DFT results

HfTiCN in R3m, V<sub>N</sub>[0], 28-atom supercell, referenced to the pure elements
functional: PBE
formation energy: 2.7 eV

GaLuO3 in R3c
functional: HSE06@PBE
computed band gap: 5.4 eV

MoW<sub>2</sub>TaS<sub>8</sub> in Pmm2, Fe<sub>Mo</sub>, 1/4 substitution
functional: PBE+D3(BJ)
a-axis length: 3.193 Å
unit cell dimension b: 11.93 Å
cell parameter along the c axis: 5.521 Å
doped-site bond distance d<sub>avg</sub>, averaged over the 6 nearest neighbours: 2.305 Å
relative change in volume per atom: -0.792 %

GaInTe<sub>5</sub> in I-4
functional: PBEsol
calculated density: 6.159 g/cc
mean nearest-neighbour (NN) spacing: 2.737 Å
a-axis length: 7.924 Å
cell parameter along the c axis: 7.063 Å
average bond length from Ga to its 4 closest atoms: 2.666 Å
average bond length from In to its 4 closest atoms: 2.814 Å

MoTiCS in P-6m2
functional: PET-OMat-S (machine-learned potential)
incompressibility: 193 GPa

CsNiCl3 in P63/mmc
functional: r2SCAN
remark: doubtful
directionally averaged hole effective mass (harmonic mean): 1.625 m₀

Pt<sub>2</sub>Ti<sub>2</sub>GeSi(11-20) surface in R3m, film thickness 6.2 Å
functional: PET-MAD-S 1.6 (machine-learned potential)
surface energy: 2.1 J m-2

In2Ga2AlAs5 in Cm, (010) surface, 8.2 Å film
functional: PBEsol
surface energy: 0.6 J m-2

NbC, slab model of the (001) surface, thickness ≈ 11 Å, Ti substituted for the outermost Nb
functional: WC
DOS near E<sub>F</sub> (about ±0.2 eV): 0.424 states/eV per atom

NbVCN in P3m1
functional: PBE
enthalpy of formation: -0.6 eV atom⁻¹

YTe3 in Cmcm, sheet, 1 layer
functional: PBE+D3(BJ)
remark: doubtful
energy of cleavage: 0.6 J m-2

Al<sub>2</sub>InScN<sub>4</sub> in I-4, Si<sub>In</sub>, -1% (001) epitaxial strain, dopant fraction 1/4
functional: PBE
remark: doubtful: it includes the strain energy of another functional's geometry
substitution energy: -0.6 eV

GaBAl<sub>6</sub>N<sub>8</sub> in F-43m
functional: PBE+D3
directionally averaged hole effective mass (harmonic mean): 0.657 m₀

CoSbS in P213, (001) surface, 5.8 Å film
functional: LDA+U
remark: doubtful: it includes the strain energy of another functional's geometry
surface energy: 1.0 J m-2

In<sub>2</sub>GeSiO<sub>7</sub> in Cm
functional: MACE-MPA-0 (machine-learned potential)
incompressibility: 129 GPa

CuPt-ordered GaInP<sub>2</sub>(11-20) surface in R3m, film thickness 8.0 Å
functional: HSE06@PBE
electron affinity: 3.7 eV

BiSbSeTe2 in R3m
functional: PBE+D3(BJ)
a-axis length: 4.246 Å
cell parameter along the c axis: 29.45 Å
calculated density: 7.204 g/cc
mean nearest-neighbour (NN) spacing: 3.018 Å
mean interlayer distance: 9.816 Å

Ga<sub>4</sub>TeSe<sub>3</sub> in Cm
functional: r2SCAN+D3(BJ)
average volume per atom: 26 Å³ per atom

Pd<sub>2</sub>SrGe<sub>2</sub> in I4/mmm, As<sub>Ge</sub>, dopant: As, 25%
functional: r2SCAN
a-axis length: 4.403 Å
cell parameter along the c axis: 10.25 Å
doped-site bond distance d<sub>avg</sub>, averaged over the 5 nearest neighbours: 2.583 Å
relative change in volume per atom: -0.233 %

NbFe6Ge6 in P6/mmm, (10-11) surface, 7.7 Å film
functional: PBE
computed band gap: 0.0 eV

GaScN<sub>2</sub>(001) surface in Fd-3m, film thickness 4.4 Å
functional: PBEsol
electron affinity: 2.7 eV

TaLuO<sub>4</sub>(010) surface in Pc, film thickness 10.1 Å
functional: HSE06
electron affinity: 3.0 eV

TiSi in Cmmm
functional: PBEsol
a-axis length: 3.631 Å
unit cell dimension b: 4.106 Å
cell parameter along the c axis: 3.786 Å
calculated density: 4.470 g/cc
mean nearest-neighbour (NN) spacing: 2.623 Å
min. internuclear distance: 2.623 Å
measured: TiSi (FeB type, Pnma): density = 4.34 g/cm³

MoWTe<sub>4</sub> in P2<sub>1</sub>/m, Sb<sub>W</sub>, 1/4 substitution
functional: PET-OMAD-S (machine-learned potential)
remark: doubtful: it includes the strain energy of another functional's geometry
substitution energy: 1.6 eV

Al<sub>2</sub>NP(11-20) surface in R3m, film thickness 6.9 Å
functional: PBE
electron affinity: 3.9 eV

TaAsO<sub>5</sub> in Pnma, V<sub>O</sub>[0] (site 1 of 4), 28-atom host supercell
functional: PBE
largest atomic shift in the host crystal: 0.286 Å

ZrHfSi<sub>2</sub> in Pmc2<sub>1</sub>
functional: PBE
DOS near E<sub>F</sub> (about ±0.2 eV): 0.242 states/eV per atom

GeBiSbTe4 in No. 160
functional: rev-vdW-DF2
a-axis length: 4.315 Å
cell parameter along the c axis: 41.54 Å
calculated density: 6.795 g/cc
mean nearest-neighbour (NN) spacing: 3.011 Å
mean interlayer distance: 13.85 Å

Mn5Si3-type Y<sub>5</sub>Si<sub>3</sub>
functional: r2SCAN
DOS near E<sub>F</sub> (about ±0.4 eV): 0.554 states/eV per atom

wurtzite AlN(10-10) surface in P6<sub>3</sub>mc, film thickness 13.5 Å
functional: PBE
valence band maximum below the vacuum level: 5.7 eV
measured: AlN (P63mc): ionisation energy = 9.5 eV (air-exposed epitaxial film, unchanged after sputter and anneal, synchrotron ARUPS)

WSeTe in R3m, 2D slab, 2L
functional: B3LYP
computed lowest direct band-gap energy E<sub>dir</sub>: 1.786 eV

CuGaInO<sub>4</sub> in R3m
functional: PBE
remark: doubtful
DOS near E<sub>F</sub> (about ±0.4 eV): 0.267 states/eV per atom
electron spin polarization in an energy window around E<sub>F</sub>: -64.40 %